DFT results

Au₃Zr₂Mg (P4/mmm) | SevenNet-l3i5 (machine-learned potential) | volume per atom: 19 Å3/atom